formula & case & functional & remark & C_Q(¹⁷O) [MHz] \\
\hline
a-InGaZnO4 at a low density of 4.75 g/cm³ & O atom (bonded to 2 In and 2 Zn; 2.70 Å from the defect) at an O vacancy holding one H (charge +1; as H on metal; the missing O was bonded to 2 In, 1 Ga and 1 Zn; nearest metals Zn at 2.1 Å, Ga at 2.2 Å, In at 2.6 Å, In at 2.7 Å and Ga at 3.3 Å) & HSE06 on r2SCAN geometries & such values missed their lab check; a learned potential made the glass & -3.30 \\